Computed values

Hf2NbVGe2 (space group Immm)
functional: r2SCAN
remark: metallic, and in good metals electrons carry most of the heat
bulk over shear modulus: 1.93
longitudinal sound speed: 5.15 km/s
transverse sound speed: 2.85 km/s
mean sound speed: 3.18 km/s
Debye temperature: 366 K
minimum lattice thermal conductivity: 0.90 W/(m K)

Zr5CuSn3 (space group P63/mcm)
functional: r2SCAN
remark: metallic, and in good metals electrons carry most of the heat
bulk over shear modulus: 1.67
longitudinal sound speed: 5.26 km/s
transverse sound speed: 3.03 km/s
mean sound speed: 3.37 km/s
Debye temperature: 363 K
minimum lattice thermal conductivity: 0.82 W/(m K)

Fe(SO4)F (space group C2/c)
functional: r²SCAN+U
bulk over shear modulus: 1.44
longitudinal sound speed: 6.03 km/s
transverse sound speed: 3.62 km/s
mean sound speed: 4.00 km/s
Debye temperature: 523 K
minimum lattice thermal conductivity: 1.4 W/(m K)

Sc5MgRh4 (space group P4/mmm)
functional: r2SCAN
remark: metallic, and in good metals electrons carry most of the heat
bulk over shear modulus: 2.14
longitudinal sound speed: 5.22 km/s
transverse sound speed: 2.80 km/s
mean sound speed: 3.13 km/s
Debye temperature: 356 K
minimum lattice thermal conductivity: 0.88 W/(m K)

V2CoNi (space group P4/mmm)
functional: r2SCAN
remark: metallic, and in good metals electrons carry most of the heat
bulk over shear modulus: 2.58
longitudinal sound speed: 6.34 km/s
transverse sound speed: 3.21 km/s
mean sound speed: 3.59 km/s
Debye temperature: 472 K
minimum lattice thermal conductivity: 1.4 W/(m K)

Ni6OF11 (space group P1)
functional: r²SCAN+U
bulk over shear modulus: 2.87
longitudinal sound speed: 6.13 km/s
transverse sound speed: 2.99 km/s
mean sound speed: 3.36 km/s
Debye temperature: 448 K
minimum lattice thermal conductivity: 1.4 W/(m K)

Ca3Ni2Zn9 (space group Immm)
functional: r2SCAN
remark: metallic, and in good metals electrons carry most of the heat
bulk over shear modulus: 2.37
longitudinal sound speed: 4.29 km/s
transverse sound speed: 2.23 km/s
mean sound speed: 2.50 km/s
Debye temperature: 287 K
minimum lattice thermal conductivity: 0.73 W/(m K)

C8H10CdK2N2 (space group C2/c)
functional: r²SCAN+rVV10
bulk over shear modulus: 2.02
longitudinal sound speed: 3.21 km/s
transverse sound speed: 1.75 km/s
mean sound speed: 1.96 km/s
Debye temperature: 245 K
minimum lattice thermal conductivity: 0.66 W/(m K)

NH4AuBr3 (space group Pmc21)
functional: r²SCAN+rVV10
remark: metallic, and in good metals electrons carry most of the heat
bulk over shear modulus: 2.60
longitudinal sound speed: 2.62 km/s
transverse sound speed: 1.32 km/s
mean sound speed: 1.48 km/s
Debye temperature: 169 K
minimum lattice thermal conductivity: 0.43 W/(m K)

La6Zn5Ge (space group Cmmm)
functional: r2SCAN
remark: metallic, and in good metals electrons carry most of the heat
bulk over shear modulus: 2.03
longitudinal sound speed: 3.64 km/s
transverse sound speed: 1.99 km/s
mean sound speed: 2.21 km/s
Debye temperature: 221 K
minimum lattice thermal conductivity: 0.48 W/(m K)

CuInS2 (space group Pna21)
functional: r2SCAN
bulk over shear modulus: 2.69
longitudinal sound speed: 4.79 km/s
transverse sound speed: 2.39 km/s
mean sound speed: 2.68 km/s
Debye temperature: 288 K
minimum lattice thermal conductivity: 0.70 W/(m K)
observed: CuInS2 (roquesite, I-42d): Debye temperature 273 K (extrapolated to 0 K)

ZnCrN2 (space group Pna21)
functional: r2SCAN
bulk over shear modulus: 2.56
longitudinal sound speed: 7.17 km/s
transverse sound speed: 3.63 km/s
mean sound speed: 4.07 km/s
Debye temperature: 541 K
minimum lattice thermal conductivity: 1.6 W/(m K)